First-principles data

r2SCAN run on La2Rh4GaAs3 (P-4m2) finished: states at the Fermi level per eV per atom of its element (As 4p) = 0.37